1. gaseous tetrakis(dimethylamido)molybdenum (Mo(NMe2)4), Mo atom (bonded to 4 N), free gas-phase molecule: PBEsol ΔSCF on r²SCAN+rVV10 geometries (remark: its lab check passed, but lacked some of these elements; less sure for a transition metal in a compound) core-level Mo 3d5/2 binding-energy shift (relative to Mo bonded to 6 C in gaseous hexacarbonylmolybdenum) -1.52 eV